Calculated properties

When a Na_Si center in hexagonal Si3 Y5 (space group P6_3/mcm, hexagonal) (sublattice concentration 1/12) is calculated with r2SCAN+SOC (remark: doubtful: it includes the strain energy of another functional's geometry), the ΔE_sub is 3.95 eV.
When a S_Se center in hexagonal Pb3 Se1 Zr5 (space group P6_3/mcm, hexagonal) (sublattice concentration 1/4) is calculated with PET-OMat-S (machine-learned potential), the ΔE_sub is -0.77 eV.